ZnAl2SeTe3 [P1], neutral Se-on-Al antisite (site 1 of 2), 35-atom cell, from the pure elements | N12 (remark: doubtful: it includes the strain energy of another functional's geometry) | energy of formation 2.50 eV